Simulation summary

r2SCAN on HSE06 geometries gives Y_{Hf}-Ti_{Hf} in baddeleyite-type HfO2 (charge 0, spin 1/2, about C1 symmetry, nucleus: Ti with 6 O at 1.84 to 2.15 Å, part of the defect, 2.79 Å from the atom with the most spin) (remark: not checked against measurements; a lower, rearranged state exists) a ⁴⁷Ti QCC of -16.7 MHz.
HSE06 gives the point defect Pd_{Ti} in rutile (O2Ti) (charge -1, spin 1/2, about D2h symmetry, nucleus: Ti with 6 O at 1.88 to 2.01 Å, 2.91 Å from the atom with the most spin, mean of 2 alike) (remark: not checked against measurements) a ⁴⁷Ti QCC of 21.6 MHz and a nuclear quadrupole coupling asymmetry η of 0.66.